Task: estimate the RPBE//r2SCAN+rVV10 result for the reaction Al* + 3 F* + 2 Hacac(g) → AlF(acac)2(g) + 2 HF(g) at the added Al atom (originally bonded to 5 F) on α-AlF3(01-12) with one added AlF3 unit (1.92 nm² cell) (remark: r2SCAN+rVV10 missed its lab check on which materials etch).
Answer: overall reaction energy per removed atom 1.30 eV

Task: estimate the RPBE//r2SCAN+rVV10 result for the reaction Zr* + 4 F* + 4 Sn(acac)2(g) → Zr vacancy + Zr(acac)4(g) + 4 SnF(acac)(g) at a top Zr atom (originally bonded to 6 F) on beta-ZrF<sub>4</sub> (100) (A = 1.54 nm² per surface cell) (remark: r2SCAN+rVV10 missed its lab check on which materials etch).
Answer: overall reaction energy per removed atom 0.36 eV

Task: estimate the ωB97M-V//r2SCAN+rVV10 result for the reaction Hf* + 4 F* + Ga(NMe2)3(g) → Hf vacancy + HfF3(NMe2)(g) + GaF(NMe2)2(g) at a top Hf atom (originally bonded to already come out onto the surface, 6.3 Å from its site, and has 6 F) on fluorinated monoclinic HfO2(-111), with 18.3 F per nm² (in a rebuilt form of the surface, 1.31 nm² cell) (remark: r2SCAN+rVV10 missed its lab check on which materials etch; the surface has many rebuilt forms, and lower ones may exist; the surface is metastable, as it has a lower form).
Answer: overall reaction energy per removed atom 3.35 eV

Task: estimate the HSE06-D3(BJ)//r2SCAN+rVV10 result for the reaction Al* + 3 F* + 3 SiCl4(g) → Al vacancy + AlCl3(g) + 3 SiFCl3(g) at a top Al atom (originally bonded to 2 O and 2 F) on non-crystalline Al<sub>2</sub>O<sub>3</sub> with 7.2 F atoms per square nanometre (A = 1.11 nm² per surface cell) (remark: r2SCAN+rVV10 missed its lab check on which materials etch; one patch of a glass that a learned potential made; the surface is metastable, as it has a lower form).
Answer: overall reaction energy per removed atom 2.38 eV